Calculated properties

With DFT (r2SCAN), we obtain for MgHf2O5(001) surface (Cmcm) (5.2 Å thick film) an E_surf of 1.99 J/m2.
With DFT (PBE), we obtain for Li3LaCSe(11-20) surface (P3m1) (8.1 Å thick film) an E_surf of 0.48 J/m2.
With DFT (LDA), we obtain for Pb3C2Ge(11-20) surface (P3m1) (8.0 Å thick film) (remark: doubtful: it includes the strain energy of another functional's geometry) an E_surf of 0.73 J/m2.
With PET-MAD-S 1.6 (machine-learned potential), we obtain for SnGeSeTe(11-20) surface (R3m) (6.3 Å thick film) an E_surf of 0.42 J/m2.
Calculations on the (0001) facet of SnO2 (tin dioxide) (P3221) (8.3 Å thick film) with PBE+D3 yield an E_surf of 0.76 J/m2.
Calculations on Tl3Cl2I(11-20) surface (P-6m2) (6.9 Å thick film) with DFT (PBE) yield an E_surf of 0.11 J/m2.
Calculations on full-Heusler MnCo2Si(110) surface (3.9 Å thick film) with DFT (PBEsol) yield an E_surf of 2.48 J/m2.
With DFT (LDA), we obtain for the (100) surface of OsSb2 (Pnnm) (14.9 Å film) an E_surf of 2.27 J/m2.
With DFT (PBE), we obtain for Pt3S2Se4(010) surface (Cm) (3.7 Å thick film) (remark: doubtful: it includes the strain energy of another functional's geometry) an E_surf of 0.59 J/m2.
With BLYP, we obtain for trigonal tellurium(0001) surface (P3121) (18.0 Å thick film) (remark: doubtful: it includes the strain energy of another functional's geometry) an E_surf of 0.15 J/m2.
With PBEsol+U, we obtain for delafossite PdCoO2(11-20) surface (5.7 Å thick film) (remark: doubtful: it includes the strain energy of another functional's geometry) an E_surf of 1.82 J/m2.
Calculations on SrGaAl2As(11-20) surface (P3m1) (4.2 Å thick film) with SevenNet-l3i5 (machine-learned potential) yield an E_surf of 0.52 J/m2.
Calculations on Pb6S5Se(10-10) surface (P-3m1) (3.6 Å thick film) with MACE-MPA-0 (machine-learned potential) yield an E_surf of 0.34 J/m2.
With MACE-MPA-0 (machine-learned potential), we obtain for the (11-20) surface of Ga2Al2PAs3 (R3m) (7.9 Å film) an E_surf of 0.63 J/m2.
With DFT (PBEsol), we obtain for the (11-20) facet of MgGeN2 (magnesium germanium nitride) (P3m1) (6.4 Å thick film) an E_surf of 1.24 J/m2.
Calculations on the (110) surface of MgCdSe2 (I-42d) (12.7 Å film) with DFT (PBE) (remark: doubtful: it includes the strain energy of another functional's geometry) yield an E_surf of 0.40 J/m2.
Calculations on CoCuGaAs(010) surface (Pmn21) (5.8 Å thick film) with PET-OMat-S (machine-learned potential) yield an E_surf of 1.37 J/m2.
Calculations on alpha-thorium silicate(110) surface (10.1 Å thick film) with PET-OMat-S (machine-learned potential) yield an E_surf of 1.04 J/m2.
With SevenNet-0 (machine-learned potential), we obtain for MoTiC2(11-20) surface (P-6m2) (5.4 Å thick film) an E_surf of 1.82 J/m2.
With DFT (PBE), we obtain for NbNiSi(110) surface (F-43m) (4.0 Å thick film) an E_surf of 1.95 J/m2.
With DFT (PBE), we obtain for the (110) surface of Li3PS2Se2 (Fmm2) (5.8 Å film) an E_surf of 0.27 J/m2.
Calculations on rutile hafnium oxide(100) surface (9.7 Å thick film) with DFT (PBEsol) (remark: doubtful: it includes the strain energy of another functional's geometry) yield an E_surf of 1.38 J/m2.
Calculations on AuCuSn2(010) surface (Imm2) (5.2 Å thick film) with DFT (r2SCAN) (remark: doubtful: it includes the strain energy of another functional's geometry) yield an E_surf of 1.01 J/m2.
Calculations on TiCrS2(10-10) surface (P-3m1) (8.8 Å thick film) with DFT (PBE) yield an E_surf of 0.64 J/m2.